Calculated properties

1. silylated α-cristobalite SiO2(101) (OSiMe3 coverage 2.4 nm⁻², OH coverage 2.4 nm⁻²), band of the antisymmetric Si-C stretch of CH3 bonded to Si (mixed with the rock of CH3 bonded to Si; one mode per cell) at the reacting site after the step O-H* + SiMe3(NMe2) → O-SiMe3* + HNMe2, 1.6 nm² supercell: GGA-PBEsol (remark: one of several forms of this termination; the product may have lower forms) average length of the stretching bonds 1.869 Å
2. amorphous In-Ga mixed oxide with a molar In-to-Ga ratio of 2:1, In atom (bonded to 5 O; to 6 O without the defect; 3.32 Å from the defect) at interstitial H (charge -1; as H on metal; nearest metals In at 1.7 Å, In at 2.7 Å, In at 2.9 Å, In at 3.3 Å and In at 3.4 Å): HSE06 on r2SCAN geometries (remark: such values missed their lab check, which had only other elements; a learned potential made the glass; usually not the lowest form at this charge; includes a lasting rearrangement of the glass) QCC C_Q for In-115 330 MHz
3. Al(CH3)2Cl* → Al(CH3)2* + Cl* on Al-terminated Al3Ta(110) with 8.6 Cl nm⁻² preadsorbed, 1.4 nm² surface supercell: optB88-vdW//rev-vdW-DF2 (remark: the same calculation in rev-vdW-DF2 missed its lab check on clean surfaces' barriers; the surface itself rearranges; an adsorbed state may be short-lived; the layer has a lower arrangement that the search missed; the layer rearranges into a higher form than its reference, and a lower one may exist; may include a further rebuilding of the surface; the reactant is unbound in this method, so this means little) forward barrier Ea,fwd, referenced to the adsorbed reactant 0.87 eV
4. a-In–Ga–Zn–O with cation ratio In:Ga:Zn = 5:1:3, O atom (neighbours Zn at 1.88 Å (which has 4 O), In at 2.05 Å (5 O), In at 2.09 Å (6 O); 3.1 Å from the defect) at interstitial H (charge -1; as H on metal; nearest metals In at 1.8 Å, In at 2.0 Å, Zn at 2.5 Å, Zn at 2.7 Å and In at 2.9 Å): LAK on r2SCAN geometries (remark: such values missed their lab check; a learned potential made the glass; usually not the lowest form at this charge) C_Q (e²qQ/h) of ¹⁷O 3.90 MHz, EFG asymmetry parameter η 0.54
5. Pt(MeCp)Me3 adsorbed on bare Cu(100), coverage 0.99 per nm², intact: r2SCAN+rVV10 (remark: this method missed its lab check; partly dissociated, with a bond stretched by over 18%) E_slab+ads − E_slab − E_ads,free -1.65 eV
6. TiSi in Pnma, phosphorus trapped by the silicon vacancy, P adjacent to 2 Si and 7 Ti: r2SCAN+rVV10 on rescaled r2SCAN geometries (remark: not checked against measurements) ZPE-uncorrected E_bind(P_i–vacancy) with attraction taken as positive 6.49 eV, trapping energy of interstitial phosphorus at the vacancy (positive if trapping is favourable, including r2SCAN zero-point energy) 6.50 eV
7. the reaction MoO(OH)I2* → MoO2I2* + H* on Mo(111): harmonic transition-state theory on rev-vdW-DF2 (remark: this method missed its lab check on barriers; a bond is so stretched that an adsorbate may be little more than its pieces) log10 kb (s⁻¹ per site, unit coverages) at 300 °C -2.9
8. gaseous Rh(C5Me5)(CO), name: carbonyl(pentamethylcyclopentadienyl)rhodium: binary-encounter-Bethe (BEB) theory on G0W0 levels//ωB97X-D3(BJ) (remark: not checked against measurements; a ground state's spin is unsure) k_ion (Maxwellian electrons, kBT = 2 eV) 2.6e-15 m³/s, k_ion (Maxwellian electrons, kBT = 3 eV) 1.3e-14 m³/s, k_ion (Maxwellian electrons, kBT = 5 eV) 6.5e-14 m³/s, k_ion (Maxwellian electrons, kBT = 10 eV) 2.9e-13 m³/s